Task: estimate the r²SCAN result for an O atom (bonded to 3 In; 2.94 Å from the defect) at an O vacancy holding two H (charge 0; as two H on metals; the missing O was bonded to 3 In and 1 Ga; nearest metals Ga at 1.9 Å, In at 2.3 Å, In at 2.4 Å, In at 2.8 Å and Zn at 3.3 Å) in a-InGaZnO4 at a low density of 5.53 g/cm³ (remark: such values missed their lab check; a learned potential made the glass; includes a lasting rearrangement of the glass).
Answer: nuclear quadrupole coupling constant C_Q of ¹⁷O 5.54 MHz and η (EFG) 0.68

Task: estimate the HSE06 on r2SCAN geometries result for an O atom (bonded to 2 In and 2 Zn; 3.34 Å from the defect) at an O vacancy (charge +2; the missing O was bonded to 3 In and 1 Zn; nearest metals Zn at 1.8 Å, In at 2.5 Å, In at 2.7 Å, In at 2.7 Å and Zn at 3.0 Å) in amorphous indium zinc oxide with an atomic In:Zn ratio of 1:1 (remark: such values missed their lab check; a learned potential made the glass; includes a lasting rearrangement of the glass).
Answer: nuclear quadrupole coupling constant C_Q of ¹⁷O -2.98 MHz

Q: What does HSE06 on r2SCAN geometries give for an O atom (bonded to 1 Ga and 2 Zn; 2.75 Å from the defect) at an O vacancy with one H 2.5 Å away (charge -1; as H on metal; the missing O was bonded to 1 Ga and 2 Zn; the metals nearest to the vacant site are Zn at 1.3 Å, Ga at 1.7 Å, Ga at 2.8 Å, Zn at 2.9 Å and Zn at 3.4 Å) in non-crystalline In–Ga–Zn oxide with [In]:[Ga]:[Zn] = 1:3:6 (remark: such values missed their lab check; a learned potential made the glass; metals trap two of the electrons, and in HSE06 such forms are almost never as stable as charge +1)?
A: The nuclear quadrupole coupling constant C_Q of ¹⁷O is 5.50 MHz.

Q: What does LAK on r2SCAN geometries give for an O atom (bonded to 1 In and 2 Ga; 3.44 Å from the defect) at interstitial H (charge -1; as H on metal; nearest metals Ga at 1.6 Å, Ga at 1.7 Å, Ga at 2.7 Å, Ga at 3.1 Å and Ga at 3.1 Å) in amorphous In-Ga oxide (In:Ga = 1:5) (remark: such values missed their lab check; a learned potential made the glass; usually not the lowest form at this charge)?
A: The nuclear quadrupole coupling constant C_Q of ¹⁷O is 5.60 MHz.

Task: estimate the r²SCAN result for an O atom (bonded to 3 Ga; 2.46 Å from the defect) at interstitial H (charge -1; as H on metal; nearest metals Ga at 1.5 Å, Ga at 2.4 Å, Ga at 3.1 Å, Ga at 3.2 Å and Ga at 3.3 Å) in amorphous Ga2O3 (remark: such values missed their lab check; a learned potential made the glass; usually not the lowest form at this charge).
Answer: nuclear quadrupole coupling constant C_Q of ¹⁷O 6.76 MHz and η (EFG) 0.12

Q: What does HSE06 on r2SCAN geometries give for an O atom (bonded to 3 In and 1 Zn; 2.56 Å from the defect) at an O vacancy holding one H (charge -1; as H on metal; the missing O was bonded to 1 In, 1 Ga and 2 Zn; nearest metals In at 1.6 Å, Ga at 1.6 Å, Zn at 2.5 Å, Ga at 2.9 Å and Zn at 2.9 Å) in non-crystalline In–Ga–Zn oxide with [In]:[Ga]:[Zn] = 1:1:2 (remark: such values missed their lab check; a learned potential made the glass; metals trap two of the electrons, and in HSE06 such forms are almost never as stable as charge +1; the sign means little, as η is near 1)?
A: The nuclear quadrupole coupling constant C_Q of ¹⁷O is -2.06 MHz.

Q: What does HSE06 on r2SCAN geometries give for an O atom (bonded to 1 In, 1 Ga and 1 Zn at 1.89 to 2.07 Å) in non-crystalline In–Ga–Zn oxide with [In]:[Ga]:[Zn] = 2:3:1 (defect-free quenched configuration #5) (remark: such values missed their lab check; a learned potential made the glass)?
A: The nuclear quadrupole coupling constant C_Q of ¹⁷O is 5.06 MHz.

Q: What does LAK on r2SCAN geometries give for an O atom (bonded to 3 Ga; 3.48 Å from the defect) at an O vacancy (charge +2; the missing O was bonded to 3 Ga; nearest metals Ga at 2.0 Å, Ga at 2.1 Å, Ga at 2.7 Å, Ga at 2.9 Å and Ga at 3.3 Å) in amorphous Ga-Zn oxide (Ga:Zn = 5:1) (remark: such values missed their lab check; a learned potential made the glass; includes a lasting rearrangement of the glass)?
A: The nuclear quadrupole coupling constant C_Q of ¹⁷O is 3.46 MHz.